compound; case; method; remark; stable charge state at the VBM of 4H-SiC [e]; stable charge q for a Fermi energy at the 4H-SiC conduction-band edge [e]
a Si vacancy near the interface of SiO2 on 4H-SiC(11-20); 5.3 Å into the 4H-SiC from interface 1, at a site bonded to 4 C; TASK; "one site in one model; shallow levels aren't counted; the defect moves or rebonds away from this site"; 2; -3
interstitial hydrogen near the 4H-SiC(0001)/Al2O3 interface; 3.8 Å into the amorphous Al2O3 from interface 2, the C face, (000-1), of 4H-SiC against Al2O3, bonded to 2 O at charge +1, bonded to 1 O at charge -1; DFT-HSE06; "one site in one model; shallow levels aren't counted; includes a wider rearrangement of the stack; involves a charge that breaks a bond of the interface's own; the H stays a proton, with its electrons on the stack's own atoms"; 1; -1